When PuF3 (space group P63/m) is calculated with GGA-PBEsol, the energy of formation is -3.64 eV per atom. In the lab, PuF3 (P-3c1) shows a formation enthalpy of -4.1113 eV/atom (298.15 K).
We ran SevenNet-l3i5 (machine-learned potential) on NiCo2CuSn4 (space group C2/m) (remark: without LO-TO splitting) and found that its top optical phonon is 237 cm⁻¹.
When AsFCl2 (space group Cm) (at 1 GPa) is calculated with PBE0, the theoretical smallest direct gap is 5.256 eV.
When Mg6PbO8 (space group Fm-3m) is calculated with vdW-DF-cx (remark: without LO-TO splitting), the top optical phonon is 565 cm⁻¹.
We ran WC on FePt2Ga (space group I4/mmm) (-1% uniaxial strain along [001]) and found that its net moment is 0.82 μB per atom.
When YAgO2 (space group R-3m) is calculated with LDA, the bulk modulus is 124 GPa.
When Pd3Ta2S8 (space group P-3m1) is calculated with r2SCAN+SOC (remark: doubtful), the hole mass (harmonic mean over directions) is 3.077 m_e.
When Cs3RhH6 (space group Fm-3m) is calculated with evGW@r2SCAN, the theoretical band gap is 5.14 eV.
We ran r²SCAN on Fe6CoPt2Ni (space group P4mm) and found that its density of states within about 0.2 eV of the Fermi level is 0.584 states/eV per atom, its spin polarisation near the Fermi level is -54.45 % and its largest spin moment on one atom is 3.228 μB.
We ran PET-OMat-S (machine-learned potential) on ZrTa5Si4 (space group P4/m) and found that its energy of formation is -0.61 eV per atom.
When pyrite-type SnO2 (space group Pa-3) (+3.38% shear strain between [110] and [001]) is calculated with QSGW, the theoretical band gap is 3.49 eV. As measured, SnO2 (P42/mnm) has a band gap of 3.5 eV (n-type electrode).
We ran HSE on Au4In (space group I4/m) (remark: without LO-TO splitting) and found that its top optical phonon is 126 cm⁻¹.
When CsPF4 (space group C2) is calculated with r²SCAN, the theoretical band gap is 4.91 eV.
When MoNiCu5 (space group Cm) is calculated with PET-OMat-S (machine-learned potential) (remark: without LO-TO splitting), the top optical phonon is 261 cm⁻¹.
When NiTa2O6 (space group Cmmm) is calculated with r²SCAN (remark: not the ground state), the theoretical band gap is 1.41 eV.
We ran MGGAC on NbW3Se5Te3 (space group P3m1) (+3% uniaxial strain along [0001]) and found that its theoretical band gap is 0.00 eV.
We ran OFR2 on NbCu2Al (space group P4/mmm) (remark: doubtful) and found that its density of states within about 0.2 eV of the Fermi level is 0.533 states/eV per atom and its mean Fermi velocity is 5.468 10⁵ m/s.
When YAu2GaAl (space group P4/nmm) (+1.6% biaxial strain in the (001) plane) is calculated with OFR2, the density of states within about 0.2 eV of the Fermi level is 0.460 states/eV per atom.
We ran PET-OMAD-S (machine-learned potential) on ordered PbS0.25Se0.75 (space group Cmmm) (remark: without LO-TO splitting) and found that its top optical phonon is 166 cm⁻¹.
We ran GGA-PBEsol on Co3Cu3Al2 (space group Amm2) and found that its net moment is 0.28 μB per atom.
When Nb8Mo6FeNi (space group Fmmm) (at 3 GPa) is calculated with r²SCAN, the longest distance from Ni to its first shell of neighbours is 3.195 Å and the change in volume is -1.321 %.
We ran MACE-MPA-0 (machine-learned potential) on CeZnCd (space group P-62m) (remark: without LO-TO splitting) and found that its top optical phonon is 143 cm⁻¹.
When BaPb5O6 (space group C2/m) is calculated with r²SCAN (remark: doubtful), the hole mass (harmonic mean over directions) is 0.740 m_e.
We ran LDA on KUCuTe3 (space group Cmcm) and found that its net moment is 0.33 μB per atom.